Calculated properties

[DFT (r2SCAN)] Co2Al3 in I4/mmm: magnetization M = 0.23 μ_B/atom
[hybrid DFT (HSE06)] CsPbBr3 in Cmcm, biaxially strained by +3.6% in the (010) plane, cell otherwise fixed: calculated bandgap energy = 3.50 eV
[DFT (PBEsol)] SrH2PbO2BrCl in Cm: mean atomic volume = 18.1 Å^3/atom
[PBEsol+SOC] RuRhAl in Cmcm, lattice fixed to that of RuCoAl: density of states N(E) averaged over approximately E_F ± 0.2 eV = 1.145 states/eV per atom